Calculated properties

formula & space group & system & method & remark & E_vac − E_CBM [eV] & measured \\
\hline
ordered Mg0.75Cd0.25S & P-43m & (211)-oriented surface, terminated by a half layer of Mg2S2 over MgCdS2, from the bulk band edges & HSE & - & 3.3 & - \\
Bi2Mg4O9 & P-3c1 & (0001)-oriented surface, terminated by Mg over 3 O, from the bulk band edges & HSE & - & 4.0 & - \\
BaZrSi2O7 & P21/c & (010) surface, ending in Zr over Ba, from the bulk band edges & r²SCAN & - & -0.2 & - \\
CaTi2O5 & Pbam & (100)-oriented surface, terminated by 2 O over Ca and TiO2, from the bulk band edges & HSE & - & 3.8 & - \\
Ag3In2(PO4)3 & C2/c & (100)-oriented surface, terminated by O over O and Ag3P, from the bulk band edges & HSE & - & 4.0 & - \\
8H-carborundum & - & (11-20)-oriented surface, terminated by SiC over SiC, from the bulk band edges & r²SCAN & - & 4.0 & SiC (4H, P63mc): electron affinity = 3.7 eV \\
BaGd2O4 & Fd-3m & (100)-oriented surface, terminated by a half layer of Ba over 2 O, from the bulk band edges & HSE & - & 0.3 & - \\
6-manganese tetraphosphide & - & (010)-oriented surface, terminated by MnP4 over MnP2, from the bulk band edges & HSE & - & 4.0 & - \\
LiScS2 & R-3m & (0001) surface, ending in half a plane of Li over S, from the bulk band edges & HSE & - & 2.2 & - \\
ordered CdTe0.25Se0.75 & R3m & (10-116)-oriented surface, terminated by Cd4TeSe3 over Cd4TeSe3, from the bulk band edges & HSE & - & 4.7 & - \\
MnTiVSe2S2 & Cm & (010)-oriented surface, terminated by MnTiVSe2S2 over MnTiVSe2S2, from the bulk band edges & r²SCAN & - & 5.0 & - \\
Ba2PdO3 & Immm & (110) surface, ending in half a plane of O over Ba2PdO2, from the bulk band edges & HSE & - & 2.7 & - \\
barium hexatitanate & P-1 & (001)-oriented surface, terminated by 2 O over Ti, from the bulk band edges & r²SCAN & - & 4.3 & - \\
Ba6ZrS8 & Fm-3m & (100)-oriented surface, terminated by S over Ba4S2, from the bulk band edges & r2SCAN+rVV10 & - & 2.0 & - \\
neodymium ferrite perovskite & - & (100)-oriented surface, terminated by 2 O over Nd, from the bulk band edges & r2SCAN+U & 4f levels left out & 3.5 & - \\
lithium cerium tetraphosphate & C2/c & (20-1)-oriented surface, terminated by O over O and P, from the bulk band edges & HSE & - & 3.3 & - \\
Gd2W4O15 & P-1 & (001)-oriented surface, terminated by 2 O over 2 W, from the bulk band edges & r²SCAN & - & 5.5 & - \\
SrY2RhO6 & P21/c & (001) surface, ending in O over O and SrRh, from the bulk band edges & r²SCAN & - & 3.5 & - \\
BaMnSbF & P4/nmm & (101) surface, ending in Sb over MnF, from the bulk band edges & HSE & - & 3.2 & - \\
CdSnAsP & I212121 & (011)-oriented surface, terminated by a half layer of As over Cd, from the bulk band edges & r2SCAN+rVV10 & - & 4.3 & - \\
SbAsSe3 & P21/m & (113)-oriented surface, terminated by Se over SbAsSe, Se and Se, from the bulk band edges & r2SCAN+rVV10 & - & 4.9 & - \\
bismuth nickel oxide & P21/m & (121)-oriented surface, terminated by 3 O over O, from the bulk band edges & HSE & - & 5.2 & - \\
Ca4Al2Si2O11 & C2 & (20-1)-oriented surface, terminated by a half layer of Ca over O, from the bulk band edges & HSE & - & -0.2 & - \\
Mn2TiS6 & P-3m1 & (0001) surface, ending in S over Mn, S and S, from the bulk band edges & r2SCAN+rVV10 & - & 5.8 & - \\
Ca2MgO3 & P-3m1 & (21-32)-oriented surface, terminated by Ca2MgO3 over Ca2MgO3, from the bulk band edges & r²SCAN & - & -0.1 & - \\
diopside (calcium magnesium disilicate) & C2/c & (110)-oriented surface, terminated by O over Mg, from the bulk band edges & r²SCAN & - & 1.8 & - \\
Sr2SnS5 & P21212 & (041)-oriented surface, terminated by 2 S (out of SnS5) over Sr4S3, 2 S, SnS3 (out of SnS5) and Sn, from the bulk band edges & r²SCAN & - & 4.2 & - \\
LiTaO2 & P63/mmc & (10-10) surface, ending in Ta (out of TaO2) over 2 O (out of TaO2) and 2 Li, from the bulk band edges & HSE & - & 1.5 & - \\
SrCuSF & P4/nmm & (102)-oriented surface, terminated by CuF over SrS, from the bulk band edges & r²SCAN & - & 1.6 & - \\
cesium tetrathiotungstate & Pnma & (101)-oriented surface, terminated by Cs over 2 S and S, from the bulk band edges & HSE & - & 2.6 & - \\
SrZrF6 & Cmme & (201) surface, ending in 2 F over 2 F and 2 F, from the bulk band edges & r²SCAN & - & 2.2 & - \\
Sr2CaO3 & P-3m1 & (10-11)-oriented surface, terminated by a half layer of Sr over O and Sr, from the bulk band edges & HSE & - & -0.8 & - \\